First-principles data

* transition state in the aqueous cleavage of the Sc-O bond of Sc(OH)2(H2O)-OSc(OH)2(H2O) (a cluster model of Sc2O3) by water, 3 further explicit waters, in pure water, hydrolysis; at this point: Sc-O breaks: B3LYP-D4/C-PCM r(Sc–O_leaving) 2.986 Å, absolute value of the imaginary frequency 109 1/cm